First-principles data

At the HSE06 hybrid DFT level, Ni substituting for Al (site 3 of 3) in FeAl6 [Cmcm] (1 in 24) shows a substitutional energy of -0.38 eV.

At the r2SCAN+SOC level, Cd substituting for In (site 3 of 3) in NiIn6 [P4/mmm] (1 in 24) (remark: doubtful: it includes the strain energy of another functional's geometry) shows a substitutional energy of 0.06 eV.